Simulation summary

compound; symmetry; functional; incompressibility [GPa]
monoclinic Li3LuCl6 (lithium lutetium chloride); C2; r2SCAN meta-GGA; 20
CuGaTeSe; I212121; r2SCAN meta-GGA; 61
Na2Ni3O5; P-1; r2SCAN+U; 144
trigonal MgTa3Fe8 intermetallic; P3m1; r2SCAN meta-GGA; 160
Sb8S3; R-3m; r2SCAN+rVV10; 38
Ge(CO3)2; Pa-3; r2SCAN meta-GGA; 106
tetragonal LiTl4F5 (lithium thallium fluoride); I4/m; r2SCAN+rVV10; 31
Ca2Pd3Au; R-3m; r2SCAN meta-GGA; 103
tetragonal AgMg2AlTe4 (silver magnesium aluminum telluride); I-4; r2SCAN+rVV10; 44
monoclinic Y4MgS7 (yttrium magnesium sulfide); Cm; r2SCAN+rVV10; 79
orthorhombic Zn3CrN4 (zinc chromium nitride); Pmn2_1; r2SCAN meta-GGA; 169
Ga5As3Se3; Cm; r2SCAN meta-GGA; 52
orthorhombic Ba3ZnO4 (barium zinc oxide); Pnma; r2SCAN+rVV10; 76
MgZn3Te4; I-42m; r2SCAN meta-GGA; 46
orthorhombic CaCrNiO9P2; Pnma; r2SCAN+U; 98
Ca2SiSe4; Pnma; r2SCAN meta-GGA; 38